GaSb/GaAs0.375Sb0.625 heterostructure on GaSb(001) / HSE06+SOC / electron barrier from the first layer into the second: -0.377 eV / hole barrier from the first layer into the second: 0.041 eV / calculated first layer's gap: 0.589 eV / calculated second layer's gap: 0.254 eV
film of Bi4Se3 (0001) (R-3m) on YScO3 (110) (Pnma) / r2SCAN+rVV10 (remark: this method failed a lab check: work of separation) / work of separation: 0.41 J/m²
Cu (111)/Ta2C (01−12) stack / r2SCAN+rVV10 / work of separation: 3.44 J/m² / work of adhesion (at most twice the metal's surface energy): 3.44 J/m² / contact angle: 31 degrees / spacing: 1.80 Å
ZrO2 (110) (Pca2_1)/Se (10-10) (P3_121) interface / r2SCAN+rVV10 with HSE06 band edges / valence offset (film less substrate): -1.96 eV / conduction offset (film less substrate): 1.97 eV
bilayer with GaTe on top of HfS3 / r2SCAN+rVV10 with HSE06 band edges (remark: this method failed a lab check: barrier for holes) / hole barrier from the lower sheet into the upper: -0.882 eV
LaGa2 (10-11) (P6/mmm) on NaHF2 (01-12) (R-3m) / r2SCAN+rVV10 with HSE06 band edges (remark: this method failed a lab check: a barrier's change between two metals on one substrate) / electron barrier: 2.11 eV / hole barrier: 7.31 eV
a-Al0.8Er0.2O1.5/Si / dielectric-dependent PBE0 (remark: a learned potential made the glass; this method failed its lab check; 4f levels left out) / calculated insulator gap: 6.831 eV
R-3m SrCN2(01-12) on F-43m InSb(110) / r2SCAN+rVV10 / work of separation: 0.37 J/m² / shortest distance across: 2.28 Å / interface dipole: -0.81 eV
BP (111)A (F-43m)/SiC (111)B (F-43m) interface, lattice match 3 / r2SCAN+rVV10 with dielectric-dependent hybrid r2SCAN band edges (remark: not checked against measurements) / valence offset (film less substrate): 1.71 eV / conduction offset (film less substrate): 1.11 eV
SrHfO3/CaHfO3 heterostructure on SrHfO3(001) / a dielectric-dependent hybrid+SOC / hole barrier from the first layer into the second: -0.111 eV / calculated first layer's gap: 6.437 eV / calculated second layer's gap: 6.539 eV
film of YSe (100) (Fm-3m) on BaO2 (001) (I4/mmm) / r2SCAN+rVV10 (remark: this method failed a lab check: work of separation) / work of separation: 3.23 J/m²
film of ZnGeP2 (110) (I-42d) on GeF2 (100) (P2_12_12_1) / r2SCAN+rVV10 / work of separation: 0.54 J/m² / shortest distance across: 1.83 Å / interface dipole: 0.40 eV
Rh (001)/WO3 (001) stack / r2SCAN+rVV10 / spacing: 1.61 Å
Hg0.125Mg0.875S/Hg0.375Zn0.625S heterostructure on GaAs(110) / HSE06+SOC / electron barrier from the first layer into the second: -0.787 eV / hole barrier from the first layer into the second: -0.839 eV / calculated first layer's gap: 3.422 eV / calculated second layer's gap: 1.797 eV
interface between crystalline Ta3TiN4 and a-HfO2, with 2 O/nm² at the interface / r2SCAN (remark: a learned potential made the glass) / work function of the parted electrode: 4.675 eV / unrelaxed work of separation: 3.798 J/m²
film of ScPd3 (110) (Pm-3m) on Cu2GeSe3 (010) (Cc) / r2SCAN+rVV10 (remark: this method failed a lab check: work of separation) / work of separation: 2.51 J/m²
Fe2O3 (10-11) (R-3c)/InTaO4 (010) (P2/c) interface / r2SCAN+rVV10 with HSE06 band edges / valence offset (film less substrate): 1.06 eV / conduction offset (film less substrate): -0.86 eV
film of Ga2O3 (0001) (R-3c) on Pt (111) (Fm-3m) / r2SCAN+rVV10 (remark: an idealized interface; this method failed its lab check) / inverse interface capacitance with frozen ions: -2.1 m²/F / added equivalent oxide thickness with frozen ions: -0.7 Å
PtCoO2 on c-BN(110) / r2SCAN / interface energy: 0.56 J/m²
film of HfSiO4 (110) (I4_1/amd) on Na2Te (110) (Fm-3m) / r2SCAN+rVV10 / work of separation: 0.91 J/m² / shortest distance across: 2.20 Å / interface dipole: 0.98 eV
interface between MnTi and a-Al2O3 / r2SCAN with HSE06 band edges (remark: a learned potential made the glass; doubtful) / hole barrier: 4.748 eV
CdSe (10-10) (P6_3mc)/MgSe (100) (Fm-3m) interface / r2SCAN+rVV10 with HSE06 band edges / valence offset (film less substrate): 0.02 eV / conduction offset (film less substrate): -1.06 eV
a-Zr0.8Sc0.2O1.9/Ge / r2SCAN with hybrid band edges (remark: a learned potential made the glass; this method failed its lab check) / electron barrier: 2.372 eV / hole barrier: 2.735 eV
bilayer with HfNI on top of In2Se3-tet / r2SCAN+rVV10 / binding energy: 13.47 meV/Å² / spacing: 3.669 Å / interface dipole: -0.074 eV